{"formula": "C20H20N6NiO10", "sg": "P-1", "xc": "r2SCAN+rVV10 shifted to the HSE06 gap", "long-wavelength limit of the optical refractive index n∞": 1.78, "electronic contribution to the dielectric constant": 3.17, "589 nm refractive index": 1.84, "zero-frequency electronic birefringence Δn(0)": 0.329, "birefringence at 589 nm": 0.392, "E_onset (direct absorption, α = 1/μm) [eV]": 2.77}
{"formula": "monoclinic Ba3ScSb3", "sg": "P2_1/c", "xc": "r2SCAN+rVV10 shifted to the HSE06 gap", "long-wavelength limit of the optical refractive index n∞": 2.89, "electronic contribution to the dielectric constant": 8.34, "589 nm refractive index": 3.43, "zero-frequency electronic birefringence Δn(0)": 0.126, "birefringence at 589 nm": 0.408, "E_onset (direct absorption, α = 1/μm) [eV]": 1.64}
{"formula": "YFeF6", "sg": "R-3", "xc": "r2SCAN+U shifted to the HSE06 gap", "long-wavelength limit of the optical refractive index n∞": 1.45, "electronic contribution to the dielectric constant": 2.12, "589 nm refractive index": 1.47, "zero-frequency electronic birefringence Δn(0)": 0.003, "birefringence at 589 nm": 0.003, "Abbe no.": 54}
{"formula": "orthorhombic Bi3CoO6", "sg": "Cmc2_1", "xc": "r2SCAN+U shifted to the HSE06 gap", "long-wavelength limit of the optical refractive index n∞": 2.39, "electronic contribution to the dielectric constant": 5.69, "589 nm refractive index": 2.55, "zero-frequency electronic birefringence Δn(0)": 0.138, "birefringence at 589 nm": 0.203, "E_onset (direct absorption, α = 1/μm) [eV]": 2.66}
{"formula": "AuAlS2", "sg": "Ibam", "xc": "r2SCAN+rVV10 shifted to the HSE06 gap", "long-wavelength limit of the optical refractive index n∞": 2.51, "electronic contribution to the dielectric constant": 6.32, "589 nm refractive index": 2.72, "zero-frequency electronic birefringence Δn(0)": 0.306, "birefringence at 589 nm": 0.545, "E_onset (direct absorption, α = 1/μm) [eV]": 2.48}
{"formula": "monoclinic C12H9ClN4O3", "sg": "Cc", "xc": "r2SCAN+rVV10 shifted to the HSE06 gap", "long-wavelength limit of the optical refractive index n∞": 1.87, "electronic contribution to the dielectric constant": 3.48, "589 nm refractive index": 2.01, "zero-frequency electronic birefringence Δn(0)": 0.254, "birefringence at 589 nm": 0.357, "Abbe no.": 4.9}
{"formula": "triclinic MgGaAlTe2Se2", "sg": "P1", "xc": "r2SCAN+rVV10 shifted to the HSE06 gap", "long-wavelength limit of the optical refractive index n∞": 2.54, "electronic contribution to the dielectric constant": 6.46, "589 nm refractive index": 2.76, "zero-frequency electronic birefringence Δn(0)": 0.060, "birefringence at 589 nm": 0.105, "E_onset (direct absorption, α = 1/μm) [eV]": 2.78}
{"formula": "triclinic Gd2MoO3(SeO3)3", "sg": "P-1", "xc": "r2SCAN shifted to the HSE06 gap", "long-wavelength limit of the optical refractive index n∞": 2.05, "electronic contribution to the dielectric constant": 4.21, "589 nm refractive index": 2.10, "zero-frequency electronic birefringence Δn(0)": 0.148, "birefringence at 589 nm": 0.175, "Abbe no.": 27}
{"formula": "triclinic C14H12O8S", "sg": "P-1", "xc": "r2SCAN+rVV10 shifted to the HSE06 gap", "long-wavelength limit of the optical refractive index n∞": 1.73, "electronic contribution to the dielectric constant": 2.98, "589 nm refractive index": 1.76, "zero-frequency electronic birefringence Δn(0)": 0.213, "birefringence at 589 nm": 0.243, "Abbe no.": 31}
{"formula": "V4O7F5", "sg": "P1", "xc": "r2SCAN+U shifted to the HSE06 gap", "long-wavelength limit of the optical refractive index n∞": 2.13, "electronic contribution to the dielectric constant": 4.52, "589 nm refractive index": 2.30, "zero-frequency electronic birefringence Δn(0)": 0.304, "birefringence at 589 nm": 0.488, "E_onset (direct absorption, α = 1/μm) [eV]": 2.71}
{"formula": "monoclinic Ba2GeP2", "sg": "P2_1/c", "xc": "r2SCAN+rVV10 shifted to the HSE06 gap", "long-wavelength limit of the optical refractive index n∞": 3.15, "electronic contribution to the dielectric constant": 9.93, "589 nm refractive index": 3.48, "zero-frequency electronic birefringence Δn(0)": 0.348, "birefringence at 589 nm": 1.667, "E_onset (direct absorption, α = 1/μm) [eV]": 1.22}
{"formula": "monoclinic Ba2CeBr8", "sg": "C2/m", "xc": "r2SCAN+rVV10 shifted to the HSE06 gap", "long-wavelength limit of the optical refractive index n∞": 1.88, "electronic contribution to the dielectric constant": 3.52, "589 nm refractive index": 2.02, "zero-frequency electronic birefringence Δn(0)": 0.054, "birefringence at 589 nm": 0.116, "E_onset (direct absorption, α = 1/μm) [eV]": 2.40}
{"formula": "triclinic C16H14N2O3S2", "sg": "P-1", "xc": "r2SCAN+rVV10 shifted to the HSE06 gap", "long-wavelength limit of the optical refractive index n∞": 1.84, "electronic contribution to the dielectric constant": 3.37, "589 nm refractive index": 1.90, "zero-frequency electronic birefringence Δn(0)": 0.329, "birefringence at 589 nm": 0.392, "Abbe no.": 16}
{"formula": "PbGa2I2Br2", "sg": "C2/m", "xc": "r2SCAN shifted to the HSE06 gap with spin–orbit coupling", "long-wavelength limit of the optical refractive index n∞": 2.52, "electronic contribution to the dielectric constant": 6.33, "589 nm refractive index": 2.86, "zero-frequency electronic birefringence Δn(0)": 0.190, "birefringence at 589 nm": 0.332, "E_onset (direct absorption, α = 1/μm) [eV]": 2.50}
{"formula": "CdPt3O6", "sg": "Cmmm", "xc": "r2SCAN shifted to the HSE06 gap", "long-wavelength limit of the optical refractive index n∞": 3.07, "electronic contribution to the dielectric constant": 9.42, "589 nm refractive index": 3.00, "zero-frequency electronic birefringence Δn(0)": 0.454, "birefringence at 589 nm": 0.701, "E_onset (direct absorption, α = 1/μm) [eV]": 1.36}
{"formula": "monoclinic HgCd2O2Cl2", "sg": "C2/m", "xc": "r2SCAN shifted to the HSE06 gap", "long-wavelength limit of the optical refractive index n∞": 1.98, "electronic contribution to the dielectric constant": 3.94, "589 nm refractive index": 2.04, "zero-frequency electronic birefringence Δn(0)": 0.133, "birefringence at 589 nm": 0.147, "Abbe no.": 23}